According to ωB97M-V//r2SCAN+rVV10, ClF3 adsorbed on α-quartz SiO2(0001) with 9.7 × 10¹⁴ geminal silanols per cm² (coverage 0.70 per nm², intact) (remark: the same calculation in r2SCAN+rVV10 missed its lab check) has an E_ads (negative for stable adsorption) of -0.29 eV.